- m-ZrO2, point defect Pt_{Zr}, charge +1, spin 1/2, about C1 symmetry, nucleus: Zr with 7 O at 2.03 to 2.38 Å, 2.38 Å from the atom with the most spin: DD-PBE0 on HSE06 geometries (remark: not checked against measurements) CQ(⁹¹Zr) -44.1 MHz
- HfZrO4 in Pc, no. 7, Ga_{Hf}–N_{O}, polar orthorhombic phase, Hf and Zr in alternate (001) planes, charge +3, spin 1/2, on the O site with 1 Hf and 2 Zr at a mean 2.11 Å, about C1 symmetry, nucleus: Zr with 7 O at 2.03 to 2.36 Å, 3.31 Å from the atom with the most spin: DD-PBE0 on HSE06 geometries CQ(⁹¹Zr) -51.0 MHz, N↑ − N↓ in the atom's Voronoi cell 0.011 electrons
- ZrSiO4 in I41/amd, F on O's site next to N on O's site, charge -1, spin 1/2, about Cs symmetry, nucleus: Zr with 7 O at 2.15 to 2.32 Å and 1 F at 2.26 Å, with the most spin: HSE06 (remark: not checked against measurements; this charge is never the stable one) CQ(⁹¹Zr) -49.1 MHz, asymmetry parameter η 0.61